r2SCAN gives O_i in a-In-Zn-O (In:Zn = 5:1) (at a site where it rests at charge 0 as a peroxide ion, with O bonded to In at 2.11 Å, In at 2.27 Å, and O bonded to Zn at 2.15 Å, In at 2.23 Å, In at 2.23 Å, Fermi level at the conduction band minimum, against ½O2) (remark: a learned potential made the glass; not checked against measurements, and a related check on crystals missed; a single hole may be bound too weakly; one site in one model) a ΔEf (charge -1) of 0.26 eV.
harmonic transition-state theory on optB88-vdW//rev-vdW-DF2 gives CCO* → CO* + C* on Mo(321) (remark: the same calculation in rev-vdW-DF2 missed its lab check on barriers) a decadic logarithm of the forward rate coefficient in s⁻¹ at 200 °C of 4.3, a decadic logarithm of the forward rate coefficient in s⁻¹ at 300 °C of 5.8, a decadic logarithm of the forward rate coefficient in s⁻¹ at 400 °C of 6.9 and a common logarithm of the rate constant of the back reaction in s⁻¹ per site, at 300 °C and unit coverages of 5.2.
r2SCAN gives Zn on Ni's site in NiSi [Pnma] (remark: not checked against measurements) an E_sol(Zn), μ_Zn = E_bulk(Zn), μ_Ni = E_bulk(Ni) of 2.28 eV.
binary-encounter-Bethe (BEB) theory on Hartree-Fock orbitals with an ωB97M-V threshold predicts that gaseous C2Cl4 (name: tetrachloroethylene) (remark: not checked against measurements) has an electron-impact total ionization cross section (TICS) at 10 eV of 0.105 Å², an electron-impact total ionization cross section (TICS) at 12 eV of 0.427 Å², an electron-impact total ionization cross section (TICS) at 15 eV of 1.67 Å², an electron-impact total ionization cross section (TICS) at 20 eV of 4.99 Å², an electron-impact total ionization cross section (TICS) at 30 eV of 9.92 Å² and an electron-impact total ionization cross section (TICS) at 50 eV of 14.1 Å².
r2SCAN+rVV10 gives the reaction Si-C + HBr → Si-Br + H-C of one molecule with one Si-C bond in a-SiBCN (8 at.% H, Si28B24N54C8H10 supercell) (at one 1.77 Å bond picked for a low product, with the attacked Si bonded to 2 N and 1 C, and the leaving C to 1 B and 2 Si at angles of 110° and 117° to the bond) (remark: this method missed its lab check on reaction energies; the glass is a bond-switching model; other bonds change too; this glass's gap and easiest reactions may be those of defects; the molecule splits at another bond first; the attacked bond doesn't fully break) a reaction Gibbs energy at 25 °C and 1 bar partial pressure of each gas of -2.05 eV, a reaction Gibbs energy at 400 °C and 1 bar partial pressure of each gas of -1.43 eV and a reaction Gibbs energy at 900 °C and 1 bar partial pressure of each gas of -0.61 eV.
ωB97M-V//r2SCAN+rVV10 gives ZrCp(NMe2)3 adsorbed on amorphous Al2O3 with 7.2 OH per nm² (adsorbed as the whole molecule, 0.45 per square nanometre) (remark: not checked against measurements; one small patch, and a learned potential made the glass; the surface is metastable, as it has a lower form; at best metastable, as a reacted form is lower in r2SCAN+rVV10; a bond of the surface opens) an energy of adsorption, negative when adsorption is favorable of -1.77 eV.
ωB97X-D3(BJ) predicts that the transition state of the gas-phase ligand exchange SiCl(CH3)3 + Zn(C2H5)2 → Si(CH2CH3)(CH3)3 + Zn(C2H5)Cl (singlet path) has a Si-Cl distance (breaking bond) of 2.37 Å, a Si-Cl Mayer bond order (breaking bond) of 0.64, a Zn-C distance (breaking bond) of 2.04 Å, a Zn-C Mayer bond order (breaking bond) of 0.72, a forming Si–C bond length of 2.57 Å and a MBO(Si···C) for the bond being formed of 0.29.
ωB97X-D3(BJ) predicts that the addition MoO2Cl2(g) + BCl3(g) → MoO(BCl2O)Cl3(g) has an internuclear distance R(B-Cl) of the ruptured bond in the reaction product of 3.40 Å, a MBO of the broken B–Cl bond in the product of 0.00, a length of the newly formed Mo–Cl bond in the product of 2.28 Å, a Mayer bond order (MBO) of the newly formed Mo–Cl bond in the product of 1.11, a length of the newly formed B–O bond in the product of 1.35 Å and a Mayer bond order (MBO) of the newly formed B–O bond in the product of 1.28.
r2SCAN+rVV10 predicts that SrSnO3 with the perovskite structure (epitaxial (001) film, -1% in-plane biaxial strain, P21/m symmetry) (remark: not checked against measurements) has a Sn effective coordination number of 6, a maximum Sn displacement from the ideal position of 0.00 Å and a maximum O displacement from the ideal position of 0.42 Å.
LAK on r2SCAN geometries predicts that a Ga atom (neighbours O at 1.83, 1.86, 1.86 and 1.87 Å; nearest metal Zn at 2.90 Å; 2.58 Å from the defect) at interstitial H (charge 0; as H on metal; nearest metals Zn at 1.7 Å, Zn at 2.4 Å, Ga at 2.6 Å, Zn at 2.9 Å and Ga at 3.0 Å) in amorphous Ga-Zn oxide (Ga:Zn = 1:1) (remark: a learned potential made the glass; the isotropic part lacks core polarization; this form is never the stable one in HSE06) has an isotropic ⁶⁹Ga hyperfine interaction A_iso of -21.6 MHz, a ⁶⁹Ga hyperfine tensor principal component with the smallest absolute value of -21.1 MHz, an intermediate-magnitude ⁶⁹Ga A-tensor principal component of -21.6 MHz and a principal value of A(⁶⁹Ga) with the largest magnitude of -22.1 MHz.
transition-state theory on optB88-vdW//r2SCAN+rVV10 predicts that the reaction Hf(NMe2)4 → C8H23HfN4* + H* (by C-H scission; Hf(NMe2)4 = tetrakis(dimethylamido)hafnium) at a full inhibitor layer of methanethiol (bound by MeSH → CH3S* + ½ H2; 8.1 per nm²) on clean tungsten (110) surface (supercell area 1.48 nm², p_gas = 10 Pa) (remark: not checked against measurements; a product has no bond to the surface, and might desorb; with estimated vibrations) has a log10 of the net rate per site in s⁻¹ at 150 °C, ignoring competing reactions of -39.2, a log10 of the net rate per site in s⁻¹ at 250 °C, ignoring competing reactions of -33.1 and a log10 of the net rate per site in s⁻¹ at 350 °C, ignoring competing reactions of -28.8.
RPBE on r2SCAN geometries predicts that a recoiling Si atom in SiO2 (α-quartz structure, bonded to 4 O, 180-atom cell at 0 K, kicked along [0.5 0.5 -1 -0.51], 36° from pointing at a bonded neighbour, on a line that passes 0.7 Å from the O atom 3.4 Å ahead, one trajectory after a recoil of 39.1 eV) (remark: not checked against measurements) has a total formation energy of the relaxed residual defects of 8.33 eV.
RPBE on rescaled r2SCAN geometries predicts that a freestanding [10-10]-oriented nanowire, 0.86 nm in diameter, of Ru (ruthenium metal) [No. 194] (20-atom repeat unit, axial transport at 300 K) (remark: not checked against measurements; functionals differ widely on its moments) has a ballistic conductance at -0.2 eV relative to the Fermi level of 6.07 G₀, a ballistic conductance at -0.1 eV relative to the Fermi level of 6.31 G₀, a ballistic conductance at +0.1 eV relative to the Fermi level of 6.68 G₀ and a ballistic conductance at +0.2 eV relative to the Fermi level of 6.10 G₀.
HSE06 gives S substituting for O (S_O) in hafnon (hafnium orthosilicate) (chemical potentials referenced to the elemental phases) (remark: not checked against measurements) a formation energy ΔEf with the Fermi level at the center of the bandgap of 5.58 eV, a most stable charge state with the Fermi level at midgap of 0.00 e, a formation energy at the VBM for charge state +4 of -0.69 eV, a formation energy at the VBM for charge state +2 of 2.04 eV, a formation energy at the VBM for charge state 0 of 5.58 eV and a formation energy at the VBM for charge state -2 of 17.81 eV.
r2SCAN+rVV10//rev-vdW-DF2 gives the surface reaction CH2CNHC_ads → CH2CNC_ads + H_ads on single-crystal Rh(111) (remark: not checked against measurements; the slab's lower magnetic state isn't used) a ΔE_rxn (species adsorbed separately) of -0.09 eV.
PBE0-D3(BJ)/SMD//B3LYP-D4 predicts that the Si–O cleavage reaction Si(CH3)(OH)2–OSiH3 + HF + H3PO4 in water (cluster model of low-k OSG) (3 more waters included explicitly, 1 mol dm⁻³ etchant with its components already associated, proceeds associatively) (remark: this method missed its lab check; the change with temperature is unreliable) has a log10 of the per-bond transition state theory rate in s⁻¹ at 80 °C with 1 M preformed etchant complex of 1.3 and a log10 of the per-bond transition state theory rate in s⁻¹ at 160 °C with 1 M preformed etchant complex of 1.4.
rev-vdW-DF2 gives the band of the scissor of NH2 bonded to N (mixed with the wag of NH2 bonded to N; one mode per cell) at the reacting site after the step N-MoF5* + N2H4 → N-MoF4(NHNH2)* + HF (earlier: MoF6 binds at N-H and loses F as HF; one surface proton had also moved) on NH2/NH-terminated β-Si3N4(0001) (6.0 NH2 nm⁻², 6.0 NH nm⁻²) (1.5 nm² per periodic cell) (remark: such values missed their lab check in r2SCAN+rVV10; the product may have lower forms) a harmonic frequency of 1573 1/cm.
ωB97M-V//ωB97X-D3(BJ) predicts that gaseous RuMeCl3 (name: trichloro(methyl)ruthenium) (remark: a ground state's spin is unsure) has a spin degeneracy of the electronic ground state of 1.
PBEsol ΔSCF on r2SCAN+rVV10 geometries predicts that a Mo atom (bonded to 5 Cl, and to Al of the surface) of intact adsorbed MoCl5 on bare RuAl(110) surface (surface coverage 1.00 nm⁻²) (remark: not checked against measurements; at best metastable, as a reacted form is lower; about the mean of a spin-split line; less sure for a transition metal in a compound) has a Mo 3d5/2 binding energy plus the adsorbate-free surface's work function minus the 3d5/2 binding energy of Mo bonded to 6 C in gaseous molybdenum hexacarbonyl of -1.43 eV.
rev-vdW-DF2 gives solid Sr(C9H23N3)(C2H12B2N)2 (C9H23N3 has SMILES CN(C)CCN(C)CCN(C)C, C2H12B2N has SMILES [BH3-][N+]([BH3-])(C)C) (hypothetical molecular crystal isostructural with its barium counterpart, space group P21/c, 4 formula units per primitive cell) (remark: this method missed its lab check on differences between like compounds; this functional's sublimation energies depend on the pseudopotentials) a static-lattice sublimation energy of 151.2 kJ/mol, an enthalpy of sublimation at 298 K, estimated as the static sublimation energy minus 2RT of 146.3 kJ/mol, an E_coh (relative to isolated molecules at the in-crystal geometry) of 158.2 kJ/mol and a negative of the monomer deformation energy in the crystal (−E_def) of -7.0 kJ/mol.
ωB97X-D3(BJ) predicts that gaseous C2F3Br (name: bromotrifluoroethylene) has a shortest distance between bonded carbon and fluorine atoms of 1.316 Å, a longest C–F bond distance of 1.333 Å, a C–C separation of 1.323 Å and a bond length r(C-Br) of 1.856 Å.
r2SCAN predicts that Fe on Ag's site at the top of the slip by 1/6[11-2] on (111) in Ag [Fm-3m] has an iron Bader net charge at the nearest site to the fault plane of 0.50 e, a nearest-neighbor distance of Fe on the site nearest the fault plane of 2.794 Å, a Bader charge on Fe in the bulk-like region far from the fault of 0.50 e, a nearest-neighbor distance of Fe far from the fault of 2.864 Å and a relaxation volume Ω_rel in the bulk-like region distant from the fault of -3.4 Å³.
transition-state theory on r2SCAN+rVV10 gives the reaction [C4H9S]* + HfCl4 → Cl* + [C4H9S]HfCl3 at a full inhibitor layer of butanethiol (bound by BuSH → C4H9S* + ½ H2; 6.1 per nm²), less one molecule per cell, on clean cobalt (0001) surface (supercell area 1.47 nm², p_gas = 10 Pa) (remark: not checked against measurements; from a constrained structure, not a true saddle; the products lie above the transition state; the top may be a constrained point on the way into the layer; with estimated vibrations) an activation energy of the reaction from the adsorbed state, from the local Arrhenius slope at 250 °C of 0.52 eV, a log10(ν / s⁻¹) of the reaction out of the adsorbed state at 250 °C of 13.6, a decadic logarithm of the rate coefficient in s⁻¹ for reaction out of the adsorbed state at 250 °C of 8.5 and a log10 of the reaction probability per impingement at T = 250 °C of -9.1.
r2SCAN+rVV10 predicts that a freestanding anatase-phase (I41/amd) TiO2 nanosheet with (101) faces and 4 cation layers (2×1 slab, coverage of 5 H2O per 39 Å² on each face) (remark: not checked against measurements) has a distance between cation planes 1 and 2, counting inward from the surface (average of top and bottom faces) of 3.514 Å and a distance between cation planes 2 and 3, counting inward from the surface (average of top and bottom faces) of 3.499 Å.
r2SCAN+rVV10 gives ZrO2:Sr (Pca2₁, 6.25% cation-site substitution, 3.12% of O sites vacant for charge balance) ((001) film, 0% biaxial strain, one Zr30Sr2O62 SQS) an average QTAIM atomic charge of Sr of 1.60 e, an average QTAIM atomic charge of Zr of 2.68 e and an average QTAIM atomic charge of O of -1.35 e.
harmonic transition-state theory on optB88-vdW//rev-vdW-DF2 predicts that the reaction Co(CO)3(NO)* → Co(CO)3* + NO* on Co/Si-terminated CoSi(100) precovered with 6.8 Cl per nm² (slab cell with a surface area of 1.17 nm²) (remark: the same calculation in rev-vdW-DF2 missed its lab check on clean surfaces' barriers; the surface itself rearranges; a bond is so stretched that an adsorbate may be little more than its pieces; the layer rearranges into a higher form than its reference, and a lower one may exist; may be too fast, as any rise to the separated fragments isn't counted) has a decadic logarithm of the forward rate coefficient in s⁻¹ at 200 °C of -0.3, a decadic logarithm of the forward rate coefficient in s⁻¹ at 300 °C of 2.0 and a decadic logarithm of the forward rate coefficient in s⁻¹ at 400 °C of 3.6.
r2SCAN gives a Ga atom (bonded to 4 O; 3.30 Å from the defect) at an O vacancy holding two H (charge 0; as two H on metals; the missing O was bonded to 3 Ga; nearest metals Ga at 1.6 Å, Ga at 2.2 Å, Ga at 3.1 Å, Zn at 3.2 Å and Ga at 3.3 Å) in non-crystalline Ga-Zn oxide of metal composition Ga:Zn = 2:1 (remark: such values missed their lab check; a learned potential made the glass) a gallium-71 quadrupolar coupling C_Q of -13.4 MHz and an asymmetry ηQ of the quadrupole coupling tensor of 0.36.
ωB97M-V//ωB97X-D3(BJ) gives gaseous CF2=CFCH=CH2 (name: 1,1,2-trifluoro-1,3-butadiene) a vertical ionization energy of 9.12 eV, an adiabatic ionization energy of 8.75 eV and an electron affinity E(optimized neutral) − E(optimized anion) of 0.02 eV.
optB88-vdW//rev-vdW-DF2 gives CH3CH(a) → CH3(a) + CH(a), CoAl(110), Al/Co termination (remark: the same calculation in rev-vdW-DF2 missed its lab check) an activation barrier relative to the adsorbed reactant of 1.13 eV.
r2SCAN gives a stack of amorphous HfO2 between TiN(001) electrodes with 5.2 more O per nm² (interface 2) (remark: one small model of the interface; the same calculation in HSE06 failed its lab check on electron barriers) a hole injection barrier from the electrode Fermi level into the oxide valence band of 1.84 eV.
transition-state theory on HSE06-D3(BJ)//r2SCAN+rVV10 gives the reaction Si2H6(g) → SiH3* + SiH3* (dissociative adsorption; SiH3 goes to the As atom and SiH3 to the Si atom) at the two atoms of one dimer (bare Si and bare As) on Si(001)-(2×1):H surface, apart from the reacting sites (in-plane supercell area 2.36 nm²) (remark: r2SCAN+rVV10 missed its lab check on barriers) a log rate (base 10, s⁻¹ per free site) with the gas at 1 Torr as the initial state, at 400 °C of 2.3, a log rate (base 10, s⁻¹ per free site) with the gas at 1 Torr as the initial state, at 600 °C of 2.4, a log rate (base 10, s⁻¹ per free site) with the gas at 1 Torr as the initial state, at 800 °C of 2.5, a log rate (base 10, s⁻¹ per free site) with the gas at 1 Torr as the initial state, at 1000 °C of 2.6, a lg(k/s⁻¹), adsorbed state → TS, at 400 °C of 8.8 and a lg(k/s⁻¹), adsorbed state → TS, at 600 °C of 9.7.
transition-state theory on optB88-vdW//r2SCAN+rVV10 predicts that the reaction O-H* + Ru(EtCp)2 → O-Ru(EtCp)* + EtCpH (Ru(EtCp)2 = bis(ethylcyclopentadienyl)ruthenium) at a full inhibitor layer of 3-hexyne (bound by hexyne + H* → C6H11*; 3.0 per nm²) on hydroxylated m-ZrO2(-111) with 4.5 × 10¹⁴ bridging OH/cm² (supercell area 1.33 nm², p_gas = 10 Pa) (remark: not checked against measurements; from a constrained structure, not a true saddle; the final products' energy is unknown; with estimated vibrations) has a log10 of the net rate per site in s⁻¹ at 150 °C, ignoring competing reactions of -57.1, a log10 of the net rate per site in s⁻¹ at 250 °C, ignoring competing reactions of -46.5 and a log10 of the net rate per site in s⁻¹ at 350 °C, ignoring competing reactions of -39.4.